{"formula": "BaLaI5", "sg": "C2/c", "xc": "HSE06", "mean radius of the first coordination shell around the iodine site [angstrom]": 3.757}
{"formula": "ordered Cs0.25Rb0.75I2", "sg": "Cm", "xc": "PBEsol", "mean radius of the first coordination shell around the iodine site [angstrom]": 3.083}
{"formula": "TeI3", "sg": "Cm", "xc": "HSE06+D3", "mean radius of the first coordination shell around the iodine site [angstrom]": 2.923}